First-principles data

r2SCAN on r2SCAN+rVV10 geometries predicts that a surface Al atom (bonded to 5 O; 1.4 Å below the adsorbate-free surface's top heavy atom) beside intact adsorbed PF5 on hydroxylated α-Al<sub>2</sub>O<sub>3</sub> (0001) facet with bridge-bonded OH at a surface concentration of 15.3/nm² (coverage 0.73 per nm²) (remark: at best metastable, as a reacted form is lower; a bond of the surface opens) has a Q<sub>Bader</sub> of Al (ground state) of 2.50 e and a Bader charge of Al with the core hole (hole charge included) of 2.96 e.